Simulation summary

Formula	Space group	System	Method	Result
tetragonal Ga3CuAs2Se2	P-4m2, tetragonal	S substitutional on As (SAs), 1 in every 8 substituted	r2SCAN	energy of substitution 0.49 eV
gamma-PbCsI3	Pnma, orthorhombic	-	PBEsol	effective mass of electrons 0.51 m0
tetragonal Cu4MoTaTi6	I4/mmm, tetragonal	-	PBEsol	calculated Eg 0.00 eV
BiIn3Se6	P21/m	(010) surface, 6.2 Å film	r²SCAN+rVV10	calculated smallest direct gap 0.797 eV